Within PBE, Cr3MnNi2B4 (Cmcm) is found to have a magnetic moment per atom of 0.10 Bohr magnetons per atom.
Sr2LuFeO5 (Ima2) was studied in PBE+U, where its magnetic moment per atom equals 0.00 Bohr magnetons per atom.
Within PBEsol, Mn3Cu3ZnAl5 (P4mm) (+0.8% uniaxial strain along [100]) is found to have a magnetic moment per atom of 0.53 Bohr magnetons per atom.
MnFe2Ni (P4/mmm) (under uniaxial strain of -2% in the [001] direction) was studied in LDA (remark: doubtful), where its magnetic moment per atom equals 0.53 Bohr magnetons per atom.
Within PBE+D3(BJ), GaVS2Se2 (Pm) is found to have a magnetic moment per atom of 0.05 Bohr magnetons per atom.
Within PBEsol, PdMn (P4/mmm) is found to have a magnetic moment per atom of 0.00 Bohr magnetons per atom.
Heusler Ni2MnGe (Fm-3m) was studied in PBEsol, where its magnetic moment per atom equals 0.99 Bohr magnetons per atom.
Within WC, CaCu5-type LaNi5 (+0.8% (0001) biaxial strain) is found to have a magnetic moment per atom of 0.18 Bohr magnetons per atom.
A sheet of MnPTe3 (+1.5% biaxial strain in its plane) was studied in LDA, where its magnetic moment per atom equals 0.31 Bohr magnetons per atom.
FeBi (Cmcm) was studied in LDA (remark: not the ground state), where its magnetic moment per atom equals 0.00 Bohr magnetons per atom.
Within PBE, CoAuCu (P3m1) (P = 7.5 GPa) is found to have a magnetic moment per atom of 0.00 Bohr magnetons per atom.
Within rev-vdW-DF2, MoVS4 (P-6m2) (under uniaxial strain of -2% in the [1-100] direction) is found to have a magnetic moment per atom of 0.11 Bohr magnetons per atom.
Within WC, KTiSe2 (R3m) is found to have a magnetic moment per atom of 0.22 Bohr magnetons per atom.
Within PBEsol, Fe2PtPd (P4/mmm) (antiferromagnetic order between adjacent (100) planes) is found to have a magnetic moment per atom of 0.00 Bohr magnetons per atom.
Within WC, CuCo7 (P4/mmm) is found to have a magnetic moment per atom of 1.42 Bohr magnetons per atom.
MnVP2O8 (P2_1/m) was studied in r²SCAN, where its magnetic moment per atom equals 0.50 Bohr magnetons per atom.
RuRhBr6 (P-31m) was studied in r2SCAN+rVV10, where its magnetic moment per atom equals 0.13 Bohr magnetons per atom.
Ni20B6Sn3 (Fm-3m) was studied in r²SCAN (remark: doubtful), where its magnetic moment per atom equals 0.03 Bohr magnetons per atom.
Mn2FeGe (Ama2) (under uniaxial strain of -4.5% in the [001] direction) was studied in PBE, where its magnetic moment per atom equals 1.21 Bohr magnetons per atom.
Within r²SCAN, AgCrS2 (R3m) (under uniaxial strain of +2% in the [0001] direction) is found to have a magnetic moment per atom of 0.75 Bohr magnetons per atom.
Within PBE, MnNiAl (P6_3/mmc) (under uniaxial strain of -1% in the [1-100] direction) is found to have a magnetic moment per atom of 1.07 Bohr magnetons per atom.
Sn2FeNbO6 (Pmm2) (-0.8% uniaxial strain along [010]) was studied in rev-vdW-DF2, where its magnetic moment per atom equals 0.50 Bohr magnetons per atom.
VTaO4 (P-4m2) was studied in PBE, where its magnetic moment per atom equals 0.33 Bohr magnetons per atom.
Within PBE, Sr2RuZrO6 (I4/m) is found to have a magnetic moment per atom of 0.20 Bohr magnetons per atom.